Calculated properties

crystal & space group & functional & lowest optical phonon at the zone centre (negative if imaginary) [cm⁻¹] \\
\hline
Y2CuAl3 & P63/mmc & SevenNet-l3i5 (machine-learned potential) & 77.74 \\
hexagonal ZrNiGe & #186 & GGA-PBEsol & 138.3 \\